Simulation summary

Q: What does optPBE-vdW give for a neutral Pd antisite on the Ca site in tetragonal Ca2RhPdN (P4/mmm) (40-atom cell, from the pure elements) (remark: doubtful: it includes the strain energy of another functional's geometry)?
A: The defect formation energy is 2.4 eV.

Q: What does MS0 give for a neutral vacant Cd site (site 3 of 4) in rhombohedral Mg2Cd4ZnSe7 (R3m) (42-atom cell, from the pure elements) (remark: doubtful: it includes the strain energy of another functional's geometry)?
A: The defect formation energy is 3.5 eV.

Q: What does r2SCAN give for a neutral vacant Ti site (site 3 of 4) in orthorhombic Ti5VC3 (Cmmm) (36-atom cell, from the pure elements)?
A: The defect formation energy is 4.9 eV.

Q: What does HSE06 give for a neutral Sn antisite on the Si site (site 4 of 5) in monoclinic SnSi4 (Cm) (30-atom cell, Sn-rich) (remark: doubtful: it includes the strain energy of another functional's geometry)?
A: The defect formation energy is 0.5 eV.